Formula, System, Theory, Remark, Result
antiparallel bilayer PtSe2 sliding from AbC AcB to AbC BaC stacking, "ε_biaxial = +2%, registry given bottom first, anions in caps", LDA, not checked against measurements, "EDW (shear wall, FK model) 1.072 eV/nm; tensile DW energy (FK model) 1.720 eV/nm; width of a tensile domain wall in the Frenkel–Kontorova model 4.09 nm"
a-Si3N4 with an areal density of 4.3 per nm² for NH2 and 4.3 per nm² for NH, "reaction N-H* + Ru(EtCp)2 → N-Ru(EtCp)* + EtCpH (Ru(EtCp)2 = bis(ethylcyclopentadienyl)ruthenium) at a full inhibitor layer of butylamine (bound by BuNH2 → C4H11N*; 1.7 per nm²), 1.16 nm² periodic slab model", r2SCAN+rVV10, an unconfirmed saddle; one patch of a glass that a learned potential made; the slab has a lower form, "d(H–C) of the reacting pair at the TS 1.31 Å; d(Ru–N) of the reacting pair at the TS 2.07 Å; d(N–H) of the reacting pair at the TS 1.42 Å; shortest of 5 reacting Ru–C distances in the TS geometry 2.17 Å; TS Ru–C distance (reacting, longest of 5) 3.17 Å"